Calculated properties

Q: What does HSE06 with spin-orbit coupling give for monoclinic HgPtS₂ [C2/m]?
A: The difference between the direct and fundamental band gaps (HSE06+SOC) is 0.14 eV and the HSE06 band gap reduction due to spin-orbit coupling is 0.04 eV.

Task: estimate the HSE06 with spin-orbit coupling result for orthorhombic Li₂AuAlAs₂ [Ibam].
Answer: difference between the direct and fundamental band gaps (HSE06+SOC) 0.00 eV and HSE06 band gap reduction due to spin-orbit coupling 0.02 eV

Q: What does HSE06 with spin-orbit coupling give for orthorhombic Ca₆SiN₂Se [Cmmm]?
A: The difference between the direct and fundamental band gaps (HSE06+SOC) is 0.00 eV and the HSE06 band gap reduction due to spin-orbit coupling is 0.00 eV.

Task: estimate the HSE06 with spin-orbit coupling result for orthorhombic copper(I) vanadate [Pmn2₁].
Answer: difference between the direct and fundamental band gaps (HSE06+SOC) 0.05 eV and HSE06 band gap reduction due to spin-orbit coupling 0.01 eV

Q: What does HSE06 with spin-orbit coupling give for cubic thallium vanadium sulfide [I4̄3m]?
A: The difference between the direct and fundamental band gaps (HSE06+SOC) is 0.11 eV and the HSE06 band gap reduction due to spin-orbit coupling is 0.15 eV.

Q: What does HSE06 with spin-orbit coupling give for MgSbAs [I212121]?
A: The difference between the direct and fundamental band gaps (HSE06+SOC) is 0.00 eV and the HSE06 band gap reduction due to spin-orbit coupling is 0.09 eV.

Q: What does HSE06 with spin-orbit coupling give for orthorhombic MoTeSe [Pnma]?
A: The difference between the direct and fundamental band gaps (HSE06+SOC) is 0.00 eV and the HSE06 band gap reduction due to spin-orbit coupling is 0.10 eV.

Q: What does HSE06 with spin-orbit coupling give for orthorhombic LaCuGeTe₃ [Cmcm]?
A: The difference between the direct and fundamental band gaps (HSE06+SOC) is 0.39 eV and the HSE06 band gap reduction due to spin-orbit coupling is 0.02 eV.

Q: What does HSE06 with spin-orbit coupling give for trigonal CaGe₃HCl₅ [P3m1]?
A: The difference between the direct and fundamental band gaps (HSE06+SOC) is 0.00 eV and the HSE06 band gap reduction due to spin-orbit coupling is 0.10 eV.

Task: estimate the HSE06 with spin-orbit coupling result for 2H-LiNbSe2 [P63/mmc].
Answer: difference between the direct and fundamental band gaps (HSE06+SOC) 0.55 eV and HSE06 band gap reduction due to spin-orbit coupling 0.01 eV

Task: estimate the HSE06 with spin-orbit coupling result for monoclinic NaAsS₂ [P2₁/c].
Answer: difference between the direct and fundamental band gaps (HSE06+SOC) 0.16 eV and HSE06 band gap reduction due to spin-orbit coupling 0.00 eV

Task: estimate the HSE06 with spin-orbit coupling result for orthorhombic BaSrNp₂N₆ [I222].
Answer: difference between the direct and fundamental band gaps (HSE06+SOC) 0.00 eV and HSE06 band gap reduction due to spin-orbit coupling 0.34 eV

Task: estimate the HSE06 with spin-orbit coupling result for trigonal GeMoAsTe₂ [P3̄m1].
Answer: difference between the direct and fundamental band gaps (HSE06+SOC) 0.36 eV and HSE06 band gap reduction due to spin-orbit coupling 0.06 eV

Q: What does HSE06 with spin-orbit coupling give for orthorhombic Cu₂ZnSiTe₄ [Pmn2₁]?
A: The difference between the direct and fundamental band gaps (HSE06+SOC) is 0.05 eV and the HSE06 band gap reduction due to spin-orbit coupling is 0.19 eV.

Q: What does HSE06 with spin-orbit coupling give for orthorhombic SrCaPb [Pnma]?
A: The difference between the direct and fundamental band gaps (HSE06+SOC) is 0.00 eV and the HSE06 band gap reduction due to spin-orbit coupling is 0.22 eV.

Task: estimate the HSE06 with spin-orbit coupling result for Ga4P3SCl [Pmn21].
Answer: difference between the direct and fundamental band gaps (HSE06+SOC) 0.00 eV and HSE06 band gap reduction due to spin-orbit coupling 0.00 eV

Q: What does HSE06 with spin-orbit coupling give for hexagonal germanium monohydride [P6₃/mmc]?
A: The difference between the direct and fundamental band gaps (HSE06+SOC) is 0.00 eV and the HSE06 band gap reduction due to spin-orbit coupling is 0.10 eV.

Q: What does HSE06 with spin-orbit coupling give for wurtz-kesterite copper zinc silicon selenide?
A: The difference between the direct and fundamental band gaps (HSE06+SOC) is 0.00 eV and the HSE06 band gap reduction due to spin-orbit coupling is 0.08 eV.

Q: What does HSE06 with spin-orbit coupling give for monoclinic AgSb₂Se₃Cl [P2₁/m]?
A: The difference between the direct and fundamental band gaps (HSE06+SOC) is 0.39 eV and the HSE06 band gap reduction due to spin-orbit coupling is 0.05 eV.